Computed values

CdHgZn₄O₆ (P3m1)
functional: DFT-PBEsol
bulk modulus: 122 GPa

NaCd2InS4 (I-42m), on the lattice of AgCd2InS4
functional: DFT-PBEsol
bulk modulus: 61 GPa

CoPt₃Ni₄ (C2/m)
functional: SevenNet-l3i5 (machine-learned potential)
bulk modulus: 244 GPa

YTaN₂O (P4mm), external pressure of 10 GPa
functional: HSE12s+SOC
bulk modulus: 209 GPa

MnZn₃Te₂Se₂ (Cmm2)
functional: DFT (r2SCAN)
remark: not the ground state
bulk modulus: 32 GPa

Fe2Pd5 (C2/c)
functional: EAM (force field)
bulk modulus: 186 GPa

Ni₅Al₆ (Immm)
functional: PET-OMat-S (machine-learned potential)
bulk modulus: 141 GPa

KRbNaHoF6 (P4/nmm)
functional: SevenNet-l3i5 (machine-learned potential)
bulk modulus: 31 GPa

Ga2Si2S5O (Cm)
functional: DFT-PBEsol
bulk modulus: 73 GPa

Pd2Al (P63/mmc)
functional: EAM (force field)
bulk modulus: 113 GPa

C₄H₂₀B₄Br₂N₂O₆ (P-1), external pressure of 3 GPa
functional: rVV10
bulk modulus: 33 GPa

KCuH₃ (P6₃/mmc)
functional: DFT-PBEsol
bulk modulus: 30 GPa

MgHf₄N₅ (Immm)
functional: DFT-PBEsol
bulk modulus: 255 GPa

Hg₂Mg₃S₄Se (I-4m2)
functional: PET-MAD-S 1.6 (machine-learned potential)
bulk modulus: 54 GPa

MoPt₃ (P6₃/mmc)
functional: DFT-PBEsol
bulk modulus: 297 GPa

HfSi₃C₄ (P-43m), ordered Imm2 structure with 50% unlike-atom pairs
functional: DFT (LDA)
bulk modulus: 205 GPa